DFT results

formula & space group & case & theory & remark & result \\
\hline
amorphous oxide with a metal composition of In:Ga:Zn = 10:1:1 & - & O atom (bonded to 2 Ga and 1 Zn; 3.27 Å from the defect) at an O vacancy holding one H (charge +1; as H on metal; the missing O was bonded to 2 In, 1 Ga and 1 Zn; nearest metals In at 2.1 Å, Zn at 2.2 Å, In at 2.2 Å, Ga at 2.4 Å and In at 3.6 Å) & r²SCAN & such values missed their lab check; a learned potential made the glass & quadrupole coupling C_Q of ¹⁷O 4.38 MHz; field-gradient asymmetry η 0.26 \\
reaction HCOOH* + O* → HCOO* + OH* on Ru(0001) precovered with 11.8 O per nm² & - & 1.02 nm² cell & RPBE//rev-vdW-DF2 & not checked against measurements & reaction energy (each species adsorbed separately) 0.08 eV \\
gas-phase dissociative electron attachment e⁻ + AsH(NMe2) → As(NMe2)⁻ + H & - & - & B2GP-PLYP-D3(BJ)//ωB97X-D3(BJ) & not checked against measurements & thermochemical threshold energy at 0 K 2.07 eV \\
aluminum (Al) & Fm-3m & B-steps, running along a close-packed direction with triangular microfacets, on the (111) surface, unreconstructed, one layer high, from the vicinal (553) surface with terraces 10.7 Å wide & GGA-PBEsol & such dipoles came out smaller than the few measured ones & step dipole moment per period (positive if it lowers the work function) -0.002 D \\
low-density a-InGaZnO4 (ρ = 5.53 g/cm³) & - & O atom (bonded to 1 In, 2 Ga and 1 Zn; 3.67 Å from the defect) at an O vacancy (charge +2; the missing O was bonded to 1 Ga and 3 Zn; nearest metals Ga at 2.3 Å, Zn at 2.6 Å, Zn at 3.1 Å, Zn at 3.5 Å and Ga at 3.6 Å) & r²SCAN & such values missed their lab check; a learned potential made the glass & quadrupole coupling C_Q of ¹⁷O -3.02 MHz; field-gradient asymmetry η 0.58 \\
Si-N bond-breaking reaction in wet etching of silicon nitride (modeled as a Si(NHSiH3)2(OH)-NHSiH3 cluster) by aqueous HF2⁻ with NH4⁺ & - & 3 further explicit waters, etchant at 1 mol/L, its parts already together, associative path & PBE0-D3(BJ)/SMD//B3LYP-D4 & this method missed its lab check; the change with temperature is unreliable; ωB97M-V's Si-N barriers are far below those from measured etch rates & log10 of the Eyring rate per bond in s⁻¹ (80 °C, 1 mol/L of preassociated etchant) 2.4 \\
4H-SiC & P63mc & interstitial H next to interstitial H, 4H polytype, charge 0, C3v symmetry, atom: one of the defect's two H, with 1 H as neighbours & r²SCAN & - & on-site force constant (stiffest axis, with all other atoms held) 33.4 eV/Å²; on-site force constant (middle axis, with all other atoms held) 1.89 eV/Å²; on-site force constant (softest axis, with all other atoms held) 1.83 eV/Å²; harmonic zero-point energy with H less that with D 69 meV \\
t-hafnia & - & gadolinium at the hafnium position & DD-RSH-CAM & this charge state isn't settled & distance from the Gd atom to its nearest neighbour, O (charge +1) 2.20 Å; displacement of the Gd atom from the lattice site (charge +1) 0.05 Å; distance from the Gd atom to its nearest neighbour, O (charge -1) 2.27 Å; displacement of the Gd atom from the lattice site (charge -1) 0.00 Å \\